DFT results

DFT-LDA run on BaMo6Te6 (space group P-6), Sb substituting for Mo (site 1 of 2), 1 in 12 (remark: doubtful: the moment doesn't fit the electron count, so bands are partly filled on this k-mesh) finished: net spin magnetic moment per cell = 0.517 μ_B, highest spin magnetic moment among all atomic sites = 0.066 μ_B
DFT (PBEsol) run on cubic TiCo4Pt (space group No. 216), V(Pt)^{0} center, 24-atom cell, from the pure elements (remark: doubtful) finished: ΔEf = 3.30 eV
DFT (PBEsol) run on MgAl2Te4 (space group Ama2) finished: volume = 31.9 Å^3/atom
rVV10 run on tellurantimony (Sb2Te3), Ni(Sb) center, 1 in 14 (remark: doubtful) finished: substitution energy E_sub = 0.95 eV